Compound & Case & Theory & Remark & Quadrupole coupling C_Q of ¹⁷O [MHz] \\
\hline
reduced-density amorphous InGaZnO₄ (ρ = 5.24 g cm⁻³) & O atom (bonded to 2 Ga and 1 Zn at 1.85 to 1.99 Å), no defects, quench #8 & r2SCAN with semicore states & such values missed their lab check; a learned potential made the glass & 3.97 \\